Simulation summary

With GGA-PBE, we obtain for hexagonal AlSc₂ in P6₃/mmc (on the lattice of Sc2In) an electronic density of states near the Fermi level (within about 0.2 eV) of 1.279 states/eV per atom.
Calculations on cubic SrK₃ in Pm3̄m with SCAN yield an electronic density of states near the Fermi level (within about 0.2 eV) of 1.001 states/eV per atom and an average v_F of 5.680 10⁵ m/s.
With MS2, we obtain for orthorhombic ordered Sb₀.₅PAs₀.₅Ga in Imm2 (-3% biaxial strain in the (100) plane) an electronic density of states near the Fermi level (within about 0.2 eV) of 0.154 states/eV per atom.
With GGA-PBE, we obtain for cubic perovskite NbBaO₃ an electronic density of states near the Fermi level (within about 0.2 eV) of 0.263 states/eV per atom, a Hill-averaged shear modulus G_H of 92.85 GPa, an isotropic Young's modulus in the Voigt–Reuss–Hill (VRH) scheme of 235.4 GPa, a C11 of 315.4 GPa, a C12 of 95.36 GPa and a C44 of 82.88 GPa.
With GGA-PBE, we obtain for rhombohedral In₄AuPt in R3̄m (+2.25% biaxial strain in the (0001) plane) an electronic density of states near the Fermi level (within about 0.2 eV) of 0.364 states/eV per atom, an E(ε) − E(0) of 7.039 meV/atom and an average in-plane normal stress (+ tensile, − compressive) of 2.123 GPa.
With rSCAN, we obtain for hexagonal Co₃Pd in P6̄m2 an electronic density of states near the Fermi level (within about 0.2 eV) of 0.824 states/eV per atom, an average v_F of 3.549 10⁵ m/s, an electron spin polarization in an energy window around E_F of -66.37 % and a largest local spin magnetic moment μ_spin of 1.971 μ_B.
Calculations on ZrNbSi2 in Pmmm (at 7.5 GPa) with GGA-PBEsol yield an electronic density of states near the Fermi level (within about 0.2 eV) of 0.544 states/eV per atom.
Calculations on cubic VSrO₃ with GGA-PBE yield an electronic density of states near the Fermi level (within about 0.2 eV) of 0.313 states/eV per atom and a largest local spin magnetic moment μ_spin of 0.000 μ_B.
With SCAN, we obtain for tetragonal CuPbPF in P4/mmm an electronic density of states near the Fermi level (within about 0.2 eV) of 0.189 states/eV per atom and an average v_F of 11.00 10⁵ m/s.
With GGA-PBEsol, we obtain for MnFeNi6 in P4/mmm an electronic density of states near the Fermi level (within about 0.2 eV) of 0.760 states/eV per atom, an electron spin polarization in an energy window around E_F of -32.84 % and a largest local spin magnetic moment μ_spin of 3.211 μ_B.
With GGA-PBEsol, we obtain for hexagonal Ga₂La in P6/mmm an electronic density of states near the Fermi level (within about 0.2 eV) of 0.548 states/eV per atom and an average v_F of 4.595 10⁵ m/s.
With GGA-PBE, we obtain for LaAg2 in P6/mmm an electronic density of states near the Fermi level (within about 0.2 eV) of 0.901 states/eV per atom and an average v_F of 4.114 10⁵ m/s.
With GGA-PBEsol, we obtain for MnPtAgGa in F-43m an electronic density of states near the Fermi level (within about 0.2 eV) of 0.453 states/eV per atom, an average v_F of 6.446 10⁵ m/s, an electron spin polarization in an energy window around E_F of -23.88 % and a largest local spin magnetic moment μ_spin of 3.598 μ_B.
With WC, we obtain for orthorhombic Sn₂Ag₃Au₃ in Pmm2 an electronic density of states near the Fermi level (within about 0.2 eV) of 0.309 states/eV per atom.
With GGA-PBEsol, we obtain for orthorhombic Ti₃NbSi₄ in Pmmm an electronic density of states near the Fermi level (within about 0.2 eV) of 0.603 states/eV per atom.
Calculations on PtPd in P4/mmm (on the lattice of FePd) with GGA-PBEsol yield an electronic density of states near the Fermi level (within about 0.2 eV) of 1.539 states/eV per atom and an average v_F of 3.991 10⁵ m/s.